Computed values

We ran PBEsol on Si: silicon with 1 O and 3 H added, in charge state −1, structure 013d4d and found that its ΔE vs. initial structure is -0.67 eV.